triclinic Tl4In2Cr3HfTi2Se16 (P-1, No. 2); DFT-r2SCAN; B_0 32 GPa
trigonal In2Ti4V2N5 (P-3m1, No. 164); DFT-r2SCAN; B_0 190 GPa
cubic KMn7Pt24 (Pm-3m, No. 221); DFT-r2SCAN; B_0 203 GPa
tetragonal Hf2CuGe2PS (P4/nmm, No. 129); DFT-PBEsol; B_0 144 GPa
Ti3GaN (Cmcm); DFT-r2SCAN; B_0 167 GPa
orthorhombic FeAsO4 (Pnma, No. 62); r2SCAN+U+rVV10; B_0 59 GPa
Ba40ZrBi15O16 (I4/mmm); r2SCAN+rVV10; B_0 39 GPa
hexagonal CaAlSbTe (P6_3mc, No. 186); r2SCAN+rVV10; B_0 43 GPa
rhombohedral Ti6Ta3Au4C6 (R-3m, No. 166); DFT-r2SCAN; B_0 199 GPa
Er4WN4 (I4/m); DFT-r2SCAN; B_0 171 GPa
beta-Li3AsO4; r2SCAN+rVV10; B_0 74 GPa
TiWBi (P4/nmm); DFT-r2SCAN; B_0 57 GPa
tetragonal CsSc4FeOsTe2 (P4/mmm, No. 123); DFT-r2SCAN; B_0 41 GPa
half-Heusler TiIrSb; DFT-r2SCAN; B_0 172 GPa
tetragonal NaFe4As2 (P4_2/mnm, No. 136); DFT-r2SCAN; B_0 82 GPa
tetragonal RbCuZnS2 (I-4m2, No. 119); r2SCAN+rVV10; B_0 45 GPa
Mn5Fe3As4 (P-42m); DFT-r2SCAN; B_0 96 GPa
monoclinic PdRuIr2Te8 (P2_1/m, No. 11); r2SCAN+rVV10; B_0 95 GPa
orthorhombic Li3Ba3Lu2ScO9 (C222_1, No. 20); r2SCAN+rVV10; B_0 113 GPa
MnGa3Nb11MoO36 (P1); DFT-r2SCAN; B_0 99 GPa
orthorhombic BeGaVO4 (Pnma, No. 62); DFT-r2SCAN; B_0 217 GPa
Ni2O3 (R-3); r2SCAN+U; B_0 214 GPa
monoclinic YMgB5O10 (P2_1/c, No. 14); DFT-r2SCAN; B_0 159 GPa
ZnBe4Se4S (P21); r2SCAN+rVV10; B_0 81 GPa